First-principles data

Task: estimate the rev-vdW-DF2 result for C$_{2}$H$_{5}$ adsorbed on the (0001) surface of ruthenium precovered with 1.3 hfac per nm² (1.59 nm² cell, hfac: hexafluoroacetylacetonate) (remark: this method missed its lab check on clean surfaces; the clean surface's cell may differ in width).
Answer: adsorption energy penalty vs. the clean surface (positive = weaker binding) -0.15 eV

Q: What does HSE06 give for a chromium-for-aluminum substitution in w-aluminum nitride (charge 0, spin 3/2, about Cs symmetry, nucleus: Al with 4 N at 1.85 to 1.90 Å, 3.15 Å from the atom with the most spin, mean of 2 alike)?
A: The e²qQ/h of ²⁷Al is 1.97 MHz, the η$_{EFG}$ is 0.89, the local spin population from Voronoi analysis is 0.014 electrons, the net s-electron spin within the atom's projector augmented-wave sphere is 0.002 electrons, the integrated p spin density inside the atomic PAW sphere is 0.003 electrons and the d contribution to the site's PAW-sphere spin magnetisation is 0.003 electrons.

Task: estimate the r²SCAN result for Os dissolved in diniobium nitride (space group P$\bar{3}$1m, no. 162) (chemical potentials bounded by the elemental phases or spontaneous vacancy formation, competing compounds not considered) (remark: this method missed its lab check).
Answer: equilibrium activation energy for diffusion by the Nb vacancy mechanism, relative to its most stable site (Nb-rich limit) 5.46 eV and N-rich equilibrium activation enthalpy of diffusion via V_Nb, with its most stable site as the zero of energy 3.88 eV

Task: estimate the PBE0-D3(BJ)/SMD//B3LYP-D4 result for H$_{3}$O⁺-assisted hydrolysis of Sn(OH)$_{3}$–OSn(OH)$_{3}$ (a cluster mimicking SnO$_{2}$) at the Sn–O bond in water (reactants plus 2 explicit H2O, etchant conc. 1 M, hydrolysis route) (remark: this method missed its lab check; the change with temperature is unreliable; rough, as its top isn't a saddle; the metal has fewer neighbors than in many solids, so may react far more easily than its film; the metal may hold too few waters; ωB97M-V's barriers on metals are below measured ones; forms with a further bridge, which can be much lower, were left out).
Answer: lg(k/s⁻¹) per bond from Eyring theory at 80 °C and c(etchant) = 1 mol/L 7.0 and lg(k/s⁻¹) per bond from Eyring theory at 160 °C and c(etchant) = 1 mol/L 8.1

Task: estimate the r²SCAN+rVV10 result for the band of the O-H stretch of weakly hydrogen-bonded OH bonded to Si (the higher in wavenumber of 2 such; one mode per cell) at the reacting site after the step Zn-O-H* + HfCl4 → Zn-O-HfCl3* + HCl (earlier: ZnMe2 binds at O-H and loses Me as CH4, then H2O replaces the grafted group's Me with OH, releasing CH4) on α-cristobalite SiO2(101) with 4.9 single silanols per nm² (1.6 nm² cell) (remark: such values missed their lab check in r2SCAN+rVV10; the product may have lower forms; rough for a hydrogen-bonded group).
Answer: anharmonicity-corrected wavenumber (Morse model) 3599 cm^-1

Q: What does rev-vdW-DF2 give for an ordered monolayer of the phosphonic acid C18H39O3P (R-PO(OH)2 → RPO3* + H2, R = octadecyl) on bare Ta(110) (4.35 molecules per nm², 1 per cell)?
A: The tail gauche bond count is 0 per cell, the mean molecule–substrate bond count is 3 per molecule and the mean molecule–substrate oxygen–tantalum bond distance is 2.06 angstrom.

Q: What does r²SCAN give for an In atom (bonded to 5 O and 1 H; to 5 O without the defect; 1.85 Å from the defect) at interstitial H (charge -1; as H on metal; nearest metals Zn at 1.6 Å, In at 1.9 Å, In at 3.1 Å, In at 3.3 Å and Zn at 3.5 Å) in non-crystalline In–Ga–Zn oxide with [In]:[Ga]:[Zn] = 2:1:3 (remark: such values missed their lab check, which had only other elements; a learned potential made the glass; usually not the lowest form at this charge)?
A: The C_Q(¹¹⁵In) is -190 MHz and the quadrupolar asymmetry is 0.84.

Q: What does PBEsol give for the band of the symmetric stretch of H bonded to Ge and Si (one mode per cell) at the reacting site after the step Ge2H6(g) → Ge2H5* + H* (at neighbouring atoms of two dimers in one row (bare Si and bare Ge)) on clean 2×1-reconstructed Si(001) surface (computational cell 2.4 nm² in area) (remark: the product may have lower forms)?
A: The harmonic frequency is 894 cm^-1.

Task: estimate the r²SCAN on HSE06 geometries result for substitutional chromium in diamond (carbon) (charge -1, spin 1/2, about D2d symmetry, nucleus: C with 4 C at 1.54 to 1.56 Å, 2.96 Å from the atom with the most spin, mean of 4 alike) (remark: in a test radical the isotropic part was over 25% off the all-electron value).
Answer: A$_{iso}$(¹³C) 0.31 MHz and axial component b of the carbon-13 hyperfine tensor (A∥ = a + 2b) 0.87 MHz

Task: estimate the r²SCAN+rVV10 result for the ligand transfer F* + Si(CH3)3(NMe2) → NMe2* + SiF(CH3)3, which hands NMe2 to a top Al atom (originally bonded to 5 F) on alpha-AlF$_{3}$ (01$\bar{1}$2), 5-fold coordinated site (periodic surface cell, 1.92 nm² in area) (remark: this method missed its lab check on barriers; the product has a lower form).
Answer: overall barrier height with desorption, max(E$_{j}$ − E$_{i}$) for state j after state i 2.60 eV

Task: estimate the HSE06-D3(BJ) on r²SCAN+rVV10 geometries result for monolayer PtSSe on monolayer PtS$_{2}$, S-Pt-Se from the bottom, in the stacking halfway between AbC AcB and AbC BaC (site order bottom to top, uppercase = anion, coherently strained layers) (remark: not checked against measurements; sensitive to the layer spacing, which this method didn't relax).
Answer: total energy relative to the AbC AcB stacking 40.17 meV per unit cell

Task: estimate the HSE06-D3(BJ) on r²SCAN+rVV10 geometries result for a bilayer heterojunction with a GaS top layer and a polar CuBiP$_{2}$S$_{6}$ bottom layer (√3×√3 on 1×1, 30° twist, polar layer lattice-matched by strain, its polarization P directed toward GaS, contact at its Cu-side surface) (remark: not checked against measurements).
Answer: electrostatic potential offset of the upper vacuum from the lower vacuum 0.328 V

Task: estimate the rev-vdW-DF2 result for the reaction AlH3(N(CH3)3)* → AlH2(N(CH3)3)* + H* on Al/Sc-terminated Al3Sc(111) precovered with 2.5 (MeCp) per nm² (2.03 nm² cell) (remark: this method missed its lab check on clean surfaces' barriers; the surface itself rearranges; the layer rearranges into a higher form than its reference, and a lower one may exist; it may split as it lands; may include a further rebuilding of the surface).
Answer: activation energy from the adsorbed reactant 0.29 eV

Task: estimate the HSE06 result for interstitial vanadium in cubic yttria (space group Ia$\bar{3}$, no. 206) (in the energetically most favorable arrangement on its migration route) (remark: the supercell may bias an open shell's anisotropy; not checked against measurements).
Answer: lowest eigenvalue of the elastic dipole tensor in charge state +2, with the Fermi level at the VBM (positive for lattice expansion) 5.1 eV, intermediate principal value of the elastic dipole tensor (positive = expansive) for charge state +2, Fermi level at the VBM 5.1 eV and P$_{max}$(q = +2, E$_{F}$ = E$_{VBM}$), largest eigenvalue of the elastic dipole tensor (positive = expansion) 11.4 eV

Task: estimate the rev-vdW-DF2 result for solid W(iPr-amd)(C3H7N)Cl3 (C3H7N has SMILES CC(C)[N-2]) (molecular solid, space group P21/c, 8 f.u. per primitive cell, ordered approximation to the disordered crystal).
Answer: W-Cl bond length (avg.) 2.380 angstrom, W-N bond length (avg.) 2.015 angstrom, intermolecular d$_{min}$(Cl···H) 2.56 angstrom, intermolecular d$_{min}$(C···H) 2.58 angstrom and shortest intermolecular H···H distance 2.18 angstrom

Task: estimate the r²SCAN result for a calcium-for-molybdenum substitution in trimolybdenum silicide (space group Pm$\bar{3}$n, no. 223) (remark: not checked against measurements).
Answer: defect formation energy of dissolved Ca, chemical potentials fixed by bulk Ca and bulk Mo 2.90 eV

Task: estimate the r²SCAN result for C diffusion along the coincidence interface of Rh(111) with TiN(001) (matched at 16:11 surface cells, rotated by 4.3°, TiN strained by 2.4% and -0.8%) (remark: this method missed its lab check; an idealized interface).
Answer: carbon interstitial migration energy in the [$\bar{1}$01] direction 1.31 eV and carbon interstitial migration energy in the [1$\bar{2}$1] direction 1.31 eV

Task: estimate the PBE0-D3(BJ)/SMD//B3LYP-D4 result for F⁻ attack on a SiF$_{3}$-OSi(OH)$_{3}$ cluster representing SiO$_{2}$ with Si–O bond rupture in aqueous medium (associative attack at 1 molar etchant, with 4 more water molecules included explicitly) (remark: this method missed its lab check).
Answer: ΔG of adduct intermediate IM4 with respect to the separate reactants at 25 °C -10.3 kJ mol⁻¹, relative free energy ΔG of the Si–O bond-breaking transition state TS5 at 25 °C (separated reactants taken as zero) -6.2 kJ mol⁻¹ and Gibbs free energy of the product complex relative to the separated reactants at 25 °C -37.5 kJ mol⁻¹

Task: estimate the LAK on r²SCAN geometries result for a Ga atom (bonded to 4 O; 3.60 Å from the defect) at interstitial H (charge -1; as H on metal; nearest metals Ga at 1.8 Å, In at 2.0 Å, In at 2.1 Å, Ga at 3.0 Å and Ga at 3.6 Å) in amorphous In-Ga oxide (In:Ga = 1:2) (remark: such values missed their lab check; a learned potential made the glass; usually not the lowest form at this charge).
Answer: NQCC C_Q for Ga-71 -17.0 MHz

Task: estimate the r²SCAN result for H diffusion along the coincidence interface of Rh(111) with N-terminated wurtzite AlN(000-1) (4:3 supercell match, relative rotation 30°, with the strain (-0.1% and -0.1%) applied to AlN) (remark: this method missed its lab check; an idealized interface).
Answer: energy penalty for substitutional occupancy by H relative to its most stable state there 0.19 eV and interstitial hydrogen energy relative to the most stable hydrogen state there 0.00 eV

Task: estimate the r²SCAN ΔSCF result for a defect pair of interstitial hydrogen and a beryllium-for-gallium substitution in wurtzite gallium(III) nitride (space group P6$_{3}$mc, no. 186) (charge 0, atom: Be with 3 N at 1.70 Å, part of the defect) (remark: such values missed their lab check, which had only other elements; functionals differ on Be's initial-state shifts).
Answer: initial-state Be 1s binding-energy shift with respect to the Be_Ga defect with charge -1 0.58 eV and core-hole screening contribution to the Be 1s binding-energy shift with respect to substitutional Be_Ga with charge -1 0.20 eV

Q: What does r²SCAN+rVV10 give for a surface Ir atom (bonded to H and 9 Ir, and to Al of the adsorbate; 1.2 Å below the adsorbate-free surface's top heavy atom; one of 2 alike) beside reacted AlH3(NMe3) (split into C3H11AlN (on Ir and O) and H (on Ir)) on Ir(111), with a quarter layer of O in fcc hollows (2×2) (coverage 0.98 per nm²) (remark: other products may be lower)?
A: The bonded Ir–H distance is 1.62 angstrom, the shortest Ir–Ir bond length is 2.65 angstrom, the longest Ir–Ir bond length is 2.83 angstrom and the d(Ir–Al_ads) is 2.47 angstrom.

Task: estimate the LAK with a full core hole on r²SCAN geometries result for an O atom (neighbours Zn at 1.89 Å (which has 4 O), Zn at 1.91 Å (4 O), In at 2.03 Å (6 O)) in non-crystalline In–Ga–Zn oxide with [In]:[Ga]:[Zn] = 1:1:2 (no defects, quench #5, broadening = 1 eV, energy calibrated to expt. ZnO peak) (remark: such values missed their lab check; a learned potential made the glass).
Answer: O K-edge onset energy (σ = 0.25 Mb) 531.60 eV, intensity-weighted mean energy of the O K-edge absorption (528–548 eV) 538.57 eV, E$_{peak}$ (O K-edge XAS, peak 1 of 4) 533.6 eV, O K-edge NEXAFS peak energy (2nd peak out of 4) 538.3 eV, O K-edge XAS peak energy E$_{peak}$ (3rd of 4) 540.5 eV and photon energy of the 4th of 4 absorption maxima at the oxygen K edge 543.3 eV

Task: estimate the transition-state theory on rev-vdW-DF2//r²SCAN+rVV10 result for the reaction SiH2CH3* → SiH2* + CH3* (decomposition of an adsorbed fragment; the group's CH3 moves to a surface Si atom that is two bonds from its site, and its Si atom bonds to a surface Ge atom that is two bonds from its site) at the two atoms of one dimer (Si-SiH2CH3 and Si-H) on otherwise clean Si$_{0.5}$Ge$_{0.5}$(001)-(2×1) strained to the Si lattice constant (−2.0%) (slab model with a 2.36 nm² lateral cell) (remark: r2SCAN+rVV10 missed its lab check on barriers; a lower path may exist; a state with two lone dangling bonds may have a lower, spin-polarized form; may be too high, as neighbouring dimers tilt alike at a saddle; one random arrangement of the alloy; the reference surface relaxed to a lower form).
Answer: decadic logarithm of the kinetic constant for passing over the barrier, k in s⁻¹, at 400 °C 3.1, decadic logarithm of the kinetic constant for passing over the barrier, k in s⁻¹, at 600 °C 5.1, decadic logarithm of the kinetic constant for passing over the barrier, k in s⁻¹, at 800 °C 6.4 and decadic logarithm of the kinetic constant for passing over the barrier, k in s⁻¹, at 1000 °C 7.3